Computed values

crystal & system & functional & remark & relative energy ΔE (vs. monoclinic film) [meV per formula unit] \\
\hline
tetragonal (P42/nmc) Hf0.5Zr0.5O2 with Si on 6.25% of the cation sites & clamped to the polar phase's (111) plane at +3% biaxial strain, in its own lowest orientation, one quasi-random Hf15Zr15Si2O64 cell & DFT-r2SCAN & the same calculation in r2SCAN+rVV10 missed its lab check; the tetragonal cell is distorted, and is tetragonal only on average & -23.7 \\
silicon-doped ZrO$_{2}$, antipolar orthorhombic phase (Pbca), dopant concentration 6.25% of cation sites & coherent with the (001) plane of the polar phase at +2% biaxial strain, in its own most stable orientation, one SQS supercell (Zr$_{30}$Si$_{2}$O$_{64}$) & HSE06 on r2SCAN+rVV10 geometries & not checked against measurements & 127.3 \\
Ga:Hf$_{0.5}$Zr$_{0.5}$O$_{2}$ in the antipolar Pbca phase, 6.25 cation% Ga, with compensating V_O on 1.56% of O sites & coherent with the (111) plane of the polar phase at -2% biaxial strain, in its own most stable orientation, one SQS supercell (Hf$_{15}$Zr$_{15}$Ga$_{2}$O$_{63}$) & r2SCAN+rVV10 & not checked against measurements; the monoclinic phase is strongly distorted & -12.0 \\
tetragonal (P42/nmc) HfO2 with Si on 6.25% of the cation sites & clamped to the polar phase's (001) plane at +2% biaxial strain, in its own lowest orientation, one quasi-random Hf30Si2O64 cell & r2SCAN+rVV10 & this method missed its lab check; the tetragonal cell is distorted, and is tetragonal only on average & 42.6 \\
polar Pca2₁ phase of HfO$_{2}$ with 6.25 cat.% Ti & coherent with the (001) plane of the polar phase at +3% biaxial strain, in its own most stable orientation, one SQS supercell (Hf$_{30}$Ti$_{2}$O$_{64}$) & HSE06 on r2SCAN+rVV10 geometries & not checked against measurements & 96.5 \\
Al:HfO$_{2}$ in the antipolar Pbca phase, 6.25 cation% Al, with compensating V_O on 1.56% of O sites & coherent with the (111) plane of the polar phase at +3% biaxial strain, in its own most stable orientation, one SQS supercell (Hf$_{30}$Al$_{2}$O$_{63}$) & DFT-PBEsol & not checked against measurements & 54.9 \\